At the r²SCAN level, orthorhombic NiSi in Pnma, no. 62 (structure type MnP, b < a < c, shear plane (100), shear direction [010], all other σij = 0) shows an interatomic distance of the most elongated Ni-Si neighbor pair at 11.4% applied shear strain of 2.579 Å.
At the HSE06 on r²SCAN+rVV10 geometries level, an anti-aligned PtSe2 bilayer in the AbC AcB registry (stacking written from the bottom layer up, anion sites capitalized, field D/ε0 applied normal to the layers, positive toward the top, no relaxation in the field) (remark: not checked against measurements) shows a theoretical band-gap energy at -2 V/nm of 1.207 eV, a theoretical band-gap energy at 0 V/nm of 1.224 eV and a theoretical band-gap energy at 2 V/nm of 1.226 eV.
According to HSE06, the point defect Cr_Hf in t-HfO2 (remark: this charge state isn't settled) has a nearest-neighbor Cr-O distance (charge state +2) of 1.64 Å, a Cr off-site displacement, q = +2 of 0.00 Å, a nearest-neighbor Cr-O distance (charge state +1) of 1.71 Å, a Cr off-site displacement, q = +1 of 0.00 Å, a nearest-neighbor Cr-O distance (charge state 0) of 1.81 Å and a Cr off-site displacement, q = 0 of 0.02 Å.
At the ωB97M-V/SMD//B3LYP-D4 with 12 explicit outer waters level, the aqueous equilibrium [Ru(H2O)6]²⁺ + C5H7O2⁻ ⇌ [Ru(C5H7O2)(H2O)4]⁺ + 2 H2O (ligand, in any protonation state: acetylacetonate) (remark: this method missed its lab check; the method's mean absolute error on like measurements is 1.8 log units; a structure keeps a stray imaginary mode) shows a log₁₀ K_bind (25 °C) of 12.2 and a standard Gibbs free energy change for the reaction at 25 °C of -69.7 kJ mol⁻¹.
According to rev-vdW-DF2, an overlayer of CH3 on Si-terminated Mo5Si3(110) (A = 1.01 nm²) has a work function Φ at 10.9 nm⁻² of 3.61 eV and a layer-averaged Bader charge of the adsorbates at a surface density of 10.9 nm⁻² of -0.60 e.
According to r²SCAN, an O atom (neighbours Ga at 2.00 Å (which has 5 O), Zn at 2.10 Å (4 O), In at 2.14 Å (5 O), In at 2.43 Å (6 O); 1.91 Å from the defect) at an O vacancy (charge +2; the missing O was bonded to 2 In and 2 Ga; nearest metals Ga at 2.0 Å, Ga at 2.3 Å, In at 2.5 Å, In at 2.5 Å and Ga at 3.0 Å) in a-InGaZnO4 (cooling rate 3 K/ps) (remark: not checked against measurements; a learned potential made the glass; without the cell's charged background, about 0.2 eV higher per unit of positive charge; with the core hole its sign may differ) has an initial-state O 1s core-level binding energy shift relative to the O average in the defect-free film of 0.55 eV and a ΔEB(O 1s, initial state) with respect to the same site in the defect-free cell of 0.71 eV.
At the HSE06 level, the point defect Fe_Al in corundum (Al2O3) (charge 0, spin 5/2, about C3 symmetry, nucleus: Al with 6 O at 1.85 to 1.98 Å, 3.47 Å from the atom with the most spin, mean of 3 alike) (remark: the isotropic part lacks core polarization) shows a smallest-magnitude principal value of the ²⁷Al hyperfine tensor of 0.35 MHz, an intermediate-magnitude principal component of A(²⁷Al) of 0.46 MHz and an aluminum-27 A-tensor principal value with the largest magnitude of 2.15 MHz.
According to HSE06 ΔSCF on r²SCAN+rVV10 geometries, a Br atom (bonded to Si of the surface) of reacted Br2 (split into Br (on Ge) and Br (on Si)) on Si0.5Ge0.5(100)-(2×1), with one H on each dimer atom (coverage 0.82 per nm²) (remark: its lab check passed, but had no case like this; one random arrangement of the alloy; other products may be lower) has a Br 3d5/2 core-level binding energy (CLBE, from the surface's pre-adsorption vacuum level, aligned to one measured peak) of 74.00 eV.